DFT results

Calculations on KCoAlCl6 (space group C2) with r2SCAN+U+rVV10 yield a n(K 3p) per atom summed over filled states of 6.0, a barycentre of the filled part of the K 3p band referenced to the valence band edge E_v of -11.58 eV, a n(Co 3d) per atom summed over filled states of 7.2, a barycentre of the filled part of the Co 3d band referenced to the valence band edge E_v of -2.74 eV, a n(Al 3p) per atom summed over filled states of 1.5 and a n(Cl 3p) per atom summed over filled states of 5.5.
With r2SCAN+rVV10 shifted to the HSE06 gap, we obtain for YUSe4 (space group C2/m) a refractive index in the long-wavelength limit of 2.70, an optical permittivity ε_opt of 7.31, a refractive index n (λ = 589 nm) of 3.35, a double refraction at long wavelengths of 0.351, a birefringence at a wavelength of 589 nm of 0.714 and an optical absorption edge at 1 μm⁻¹ (direct transitions only) of 1.88 eV.